| Crystal | Space group | System | Method | Result |
|---|---|---|---|---|
| L11 PtCu | R-3m | (11-20) surface, 8.2 Å film | WC | density of states within about 0.2 eV of the Fermi level 0.863 states/eV per atom |
| WS2 | - | sheet | HSE06 | ionization potential 6.10 eV |